gas-phase reaction P(NMe2) → P + NMe2 by r2SCAN-D4//PBE0-D3(BJ) (remark: not checked against measurements) -> enthalpy of bond dissociation at 298 K 264.2 kJ mol⁻¹
the gas-phase reaction TaCl2(NMe2)3 → TaCl2(NMe2)2 + NMe2 by r2SCAN-D4//PBE0-D3(BJ) (remark: not checked against measurements) -> enthalpy of bond dissociation at 298 K 268.4 kJ mol⁻¹
gas-phase reaction ZnH(hmds) → ZnH + hmds, hmds: bis(trimethylsilyl)amido by CCSD(T)//PBE0-D3(BJ) (remark: not checked against measurements) -> enthalpy of bond dissociation at 298 K 424.0 kJ mol⁻¹
gas-phase reaction AlBr3(C2H4) → AlBr3 + C2H4 by PBE0-D3(BJ) (remark: this method missed its lab check) -> enthalpy of bond dissociation at 298 K 55.2 kJ mol⁻¹, reaction entropy at a temperature of 298 K and a pressure of 1 bar 135 J/(mol K)
gas-phase reaction Si(NMe2)2(OH)2 → Si(NMe2)(OH)2 + NMe2 by ωB97M(2)//PBE0-D3(BJ) (remark: not checked against measurements) -> enthalpy of bond dissociation at 298 K 425.2 kJ mol⁻¹
the gas-phase reaction GaH3 → GaH2 + H by ωB97M-V//PBE0-D3(BJ) (remark: not checked against measurements) -> enthalpy of bond dissociation at 298 K 336.7 kJ mol⁻¹, ΔG_rxn at 298 K and 1 bar 300 kJ mol⁻¹, ΔG_rxn at 500 K and 1 bar 275 kJ mol⁻¹, ΔG_rxn at 700 K and 1 bar 249 kJ mol⁻¹
gas-phase reaction SiEtF3 → SiEtF2 + F by CCSD(T)//PBE0-D3(BJ) -> enthalpy of bond dissociation at 298 K 687.4 kJ mol⁻¹
the gas-phase reaction MoCl5(NCO) → MoCl5 + NCO by CCSD(T)//PBE0-D3(BJ) (remark: not checked against measurements) -> enthalpy of bond dissociation at 298 K 153.0 kJ mol⁻¹